isolated system of one neutral vanadium atom and one neutral gallium atom, minimum-energy electronic state among those found
functional: scalar-relativistic r²SCAN
excitation energy from the lowest to the next electron configuration found at 0.25 Å: 0.62 eV
excitation energy from the lowest to the next electron configuration found at 0.3 Å: 0.28 eV
excitation energy from the lowest to the next electron configuration found at 0.35 Å: 0.62 eV
excitation energy from the lowest to the next electron configuration found at 0.4 Å: 0.24 eV
excitation energy from the lowest to the next electron configuration found at 0.6 Å: 0.27 eV
excitation energy from the lowest to the next electron configuration found at 0.7 Å: 0.90 eV

bare Ru(0001), reaction HfCpCl3 → C5H4Cl3Hf* + H* (by C-H scission; HfCpCl3 = trichloro(cyclopentadienyl)hafnium) at a full inhibitor layer of butanethiol (bound by BuSH → C4H9S* + ½ H2; 5.7 per nm²), less one molecule per cell,, 1.57 nm² cell
functional: rev-vdW-DF2//r²SCAN+rVV10
remark: not checked against measurements
reaction energy with the products still adsorbed, referenced to the separated reactants: 0.62 eV

interstitial O in amorphous In-Ga-Zn oxide (In:Ga:Zn = 2:1:1), at a site where it rests at charge 0 as a peroxide ion, with O bonded to In at 2.25 Å, In at 2.30 Å, In at 2.63 Å, and O bonded to In at 2.18 Å, In at 2.29 Å, In at 2.30 Å, Fermi level at the conduction band minimum, against ½O2
functional: DD-PBE0
remark: a learned potential made the glass; not checked against measurements, and a related check on crystals missed; a single hole may be bound too weakly; one site in one model; includes a lasting rearrangement of the glass
formation energy in charge state -1: 0.29 eV

gas-phase dissociative ionization e⁻ + BMe3(NH3) → BMe3 + NH3⁺ + 2 e⁻
functional: B2GP-PLYP-D3(BJ)//ωB97X-D3(BJ)
remark: not checked against measurements
0 K thermochemical limit for the reaction: 10.55 eV

HF adsorbed at the (011) face of IrSi with Si termination (axis convention b < a < c)
functional: optB88-vdW//rev-vdW-DF2
remark: the same calculation in rev-vdW-DF2 missed its lab check
adsorption energy (negative values indicate binding): -0.33 eV

Si(100)-(2×1), with one H on each dimer atom, full inhibitor layer of acetylacetone (enol) (bound by Hacac + H* → C5H7O2* + H2), 1.18 nm² cell, 3.4 molecules per nm²
functional: ωB97M-V//r²SCAN+rVV10
remark: r2SCAN+rVV10 missed its lab check on layers' densities and losses; this layer may not form
total reaction energy of the layer divided by its number of molecules: -0.44 eV
reaction energy of re-inserting the least stable molecule into the layer: -0.37 eV

zinc-blende Si0.5Ge0.5, Cr-on-Si substitution, chemically ordered alloy, most stable configuration at every charge state
functional: DD-r²SCAN
remark: not checked against measurements
acceptor ionization energy (0/−1): 0.69 eV
linear pressure coefficient of ε(0/-1) − E_VBM: 2 meV/GPa
pressure derivative of the (0/-1) level depth below the conduction-band minimum: -19 meV/GPa

monoclinic HfO2 (space group P21/c), Al-on-Hf substitution next to a vacant O site, energetically preferred configuration in each charge state
functional: DFT-HSE06
remark: not checked against measurements
defect relaxation volume for q = 0: -3.5 Å³